DFT results

Compound & Space group & Method & Result \\
\hline
Cs$_2$Ce$_2$HfS$_6$ & C2/m & r2SCAN+rVV10 & closest Hf–S contact distance 2.57 Å; closest Ce–S contact distance 2.85 Å; closest Cs–S contact distance 3.46 Å \\
Au$_8$Zn$_2$Si & Immm & r²SCAN & calculated VBM–CBM gap 0.00 eV \\
RbCdPuTe3 & Cmcm & r2SCAN+rVV10 & μ_0M_s 0.27 T \\
NaSr$_2$RuO$_6$ & P2$_1$/c & HSE06 & calculated VBM–CBM gap 1.06 eV \\